First-principles data

HSE06 on r2SCAN geometries run on amorphous-phase InGaZnO4, O atom (bonded to 1 In, 1 Ga and 1 Zn; 2.83 Å from the defect) at interstitial H (charge -1; as H on metal; nearest metals Ga at 1.6 Å, Ga at 2.1 Å, Zn at 3.3 Å, In at 3.3 Å and Ga at 3.3 Å) (remark: such values missed their lab check; a learned potential made the glass; usually not the lowest form at this charge) finished: ¹⁷O NMR quadrupolar coupling parameter C_Q = 3.68 MHz